Task: estimate the PBEsol result for La4RuZn3 [Pmm2] (remark: without LO-TO splitting).
Answer: highest-frequency Γ mode without LO–TO splitting 181 cm-1

Q: What does mBEEF give for Cs6OSe2 [P-3m1]?
A: The volume is 41 Å³/atom.

Q: What does r²SCAN give for Sr2Ti2Sb2OF2 [I4/mmm] ((001) in-plane biaxial strain of +1%)?
A: The lattice strain Δd/d0 of the (001) planes is -1.056 %.

Q: What does r2SCAN+D3(BJ)-ATM give for Ta2SnO6 [C2/c] (+1% uniaxial strain along [010])?
A: The calculated electronic band gap is 2.4 eV.